Calculated properties

With WC, we obtain for monoclinic lead magnesium zinc telluride (Pb$_{2}$MgZnTe$_{4}$) [Pm] an orientationally averaged effective hole mass (harmonic average) of 0.477 m_0. With PET-OMat-S (machine-learned potential), we obtain for tetragonal yttrium cobalt carbide (YCoC) [P4$_{2}$/mmc] an E$_{form}$ of -0.4 eV atom⁻¹. Calculations on CaRuO4 [I41/amd] with MACE-MPA-0 (machine-learned potential) yield a min. optical phonon freq. at Γ (imag. as negative) of 78.43 cm-1. Calculations on Gd2Mn2O7 [C2/m] (-3.6% uniaxial strain along [100], other dimensions held) with HSE06 hybrid DFT yield a calculated bandgap energy of 0.0 eV. Calculations on hexagonal VTe$_{2}$ (vanadium ditelluride) [P-6m2] with PBEsol+DMFT yield a maximum long-time d-shell magnetic moment in the paramagnetic phase of 0.810 μB, a largest instantaneous d-shell magnetic moment of 2.016 μB and a quasiparticle mass enhancement of 1.853. With MACE-MPA-0 (machine-learned potential), we obtain for RuCoSi [P4/nmm] a bulk modulus of 201 GPa. With r2SCAN+rVV10, we obtain for β-tin selenide (biaxial ε$_{∥}$ = -1.5%, (001) plane) a lattice constant a of 4.183 Å, a unit cell dimension b of 11.62 Å, a c of 4.267 Å, a density of 6.332 g/cm³, an average nearest-neighbor distance of 2.698 Å and a minimum distance from Se to its nearest neighbors of 2.698 Å. In experiments on unstrained SnSe (orthorhombic, Pnma), the density is 6.179 g/cm³ (300 K). With HSE06+D3(BJ), we obtain for orthorhombic C$_{13}$H$_{6}$F$_{4}$O$_{4}$Se [P2$_{1}$2$_{1}$2$_{1}$] a calculated minimum direct band gap of 3.639 eV, a Hill shear modulus of 4.04 GPa, an aggregate Young's modulus Y (VRH) of 10.61 GPa and a ν$_{VRH}$ of 0.312. With PET-OMat-S (machine-learned potential), we obtain for VCoGe [P-43m] an E$_{form}$ of -0.1 eV atom⁻¹. With DFT (PBEsol), we obtain for tetragonal yttrium scandium aluminum nitride (YScAl$_{2}$N$_{4}$) [I-4m2] an atomic volume of 11 Å³ per atom. With AM05, we obtain for SrAl2O4 [P21/m] (remark: doubtful: it includes the strain energy of another functional's geometry) an E$_{form}$ of -3.0 eV atom⁻¹. In experiments on SrAl2O4 (SOL-A), the formation enthalpy is -559.4 kcal/mol (298 K). With r2SCAN meta-GGA, we obtain for tetragonal K$_{2}$CdGeO$_{4}$ [I-4] (remark: without LO-TO splitting) a top zone-centre optical mode of 745 cm-1.